- Li$_{2}$TaNbO$_{6}$ (space group Amm2, orthorhombic), Bi dopant on a Ta site (Bi$_{Ta}$), 1 in 4: PBE a-axis length 5.726 Å, lattice constant b 6.672 Å, unit-cell edge length c 7.656 Å, average distance from the impurity site to the 5 nearest atoms 2.088 Å, atomic volume change ΔΩ/Ω$_{0}$ 1.819 %
- Mo$_{2}$S$_{3}$Se (space group C2/m, monoclinic), freestanding sheet, 2 layers: r2SCAN+D3(BJ) cleavage energy 0.46 J m-2
- WMoS$_{4}$ (space group P$\bar{6}$m2, hexagonal), N dopant on a S site (N$_{S}$) (next to 3 W), 1 in 16: PBE+D3(BJ) substitution energy E$_{sub}$ 1.67 eV
- Ti$_{2}$NbMoN$_{4}$ (space group P3m1, trigonal): LAK DOS within ~0.4 eV of E$_{F}$ 0.372 states/eV per atom, spin polarization near the Fermi level -3.12 %, maximum local spin moment 0.546 Bohr magnetons
- Bi$_{2}$Sb$_{2}$SeTe$_{5}$ (space group C2/m, monoclinic): PBE+D3(BJ) a-axis length 20.09 Å, lattice constant b 4.288 Å, unit-cell edge length c 7.423 Å, ρ$_{calc}$ 7.213 g/cm³, average nearest-neighbour interatomic distance 3.027 Å, lattice parameter β (conventional cell) 96.90 deg
- BAlAsSb (space group P3m1, trigonal), (11$\bar{2}$0) slab, 3.8 Å film: PET-MAD-S 1.6 (machine-learned potential) specific surface energy 0.17 J m-2
- PtAgCu3 (space group R3m), (11-20) surface, 8.2 Å film: r2SCAN WF 4.42 eV
- MnCoAl$_{2}$ (space group P4/mmm, tetragonal), (110) slab, 7.9 Å film: PBEsol DOS within ~0.2 eV of E$_{F}$ 0.818 states/eV per atom, spin polarization near the Fermi level -7.83 %, maximum local spin moment 2.837 Bohr magnetons
- Nb2AsP (space group Imm2), (010) surface, 5.1 Å film: WC+SOC WF 4.45 eV
- Sb2Te3 (space group R-3m), sheet, 3 layers: PBEsol+D3 EA 4.21 eV
- rock-salt lanthanum phosphide, (001) slab, 9.1 Å film: PBEsol (remark: doubtful: it includes the strain energy of another functional's geometry) specific surface energy 0.70 J m-2
- corundum-type In2O3 (space group R-3c), (0001) surface, 19.3 Å film: SevenNet-0+D3(BJ) (machine-learned potential) specific surface energy 1.28 J m-2
- cobalt distannide (space group I4/mcm, tetragonal), Al dopant on a Sn site (Al$_{Sn}$), 1 in 16: PBEsol a-axis length 6.253 Å, unit-cell edge length c 5.362 Å, average distance from the impurity site to the 15 nearest atoms 3.074 Å, atomic volume change ΔΩ/Ω$_{0}$ -1.486 %
- VW2CN2 (space group Amm2), (010) surface, 8.5 Å film: r2SCAN+rVV10 DOS within ~0.2 eV of E$_{F}$ 0.433 states/eV per atom
- Fe$_{3}$Co$_{4}$Ni$_{5}$ (space group Pmmm, orthorhombic): r2SCAN DOS within ~0.4 eV of E$_{F}$ 0.658 states/eV per atom, spin polarization near the Fermi level -58.43 %, maximum local spin moment 3.063 Bohr magnetons
- zinc germanium arsenide (space group R3m, rhombohedral), neutral antisite As on the Ge sublattice (As$_{Ge}$), 28-atom cell, from the pure elements: PBEsol ΔE$_{f}$ 0.74 eV
- SnSi7C8 (space group F-43m): PBE average electron effective mass 0.34 m0
- WGe2 (space group I4/mmm), (001) surface, 8.2 Å film: PBE (remark: doubtful: it includes the strain energy of another functional's geometry) specific surface energy 1.39 J m-2
- SrPtSi (space group P2$_{1}$3, cubic): AM05 DOS within ~0.4 eV of E$_{F}$ 0.251 states/eV per atom
- HfTaNb$_{2}$N$_{4}$ (space group P3m1, trigonal), (11$\bar{2}$0) slab, 4.5 Å film: PBE average nearest-neighbour interatomic distance 2.036 Å, film thickness measured between the outermost atomic centers 3.041 Å, shortest interatomic contact 1.963 Å
- Hf$_{2}$Te$_{3}$S$_{3}$, Se dopant on a S site (Se$_{S}$) (next to 2 Hf and 2 Te) in a sheet, 8.33% Se: PBE DOS within ~0.4 eV of E$_{F}$ 0.162 states/eV per atom
- Co$_{3}$NiSi$_{8}$ (space group Cmmm, orthorhombic), neutral antisite Si on the Co sublattice (Si$_{Co}$) (site 2 of 2), 24-atom cell, from the pure elements: PBEsol ΔE$_{f}$ 3.03 eV
- Li$_{5}$Bi (space group R32, rhombohedral), (10$\bar{1}$0) slab, 7.6 Å film: PBE WF 2.95 eV
- NiFe (space group Cmmm, orthorhombic), Ru dopant on a Fe site (Ru$_{Fe}$) (site 1 of 2), 1 in 18: PBE (remark: doubtful) net μ$_{spin}$ per cell 57.64 Bohr magnetons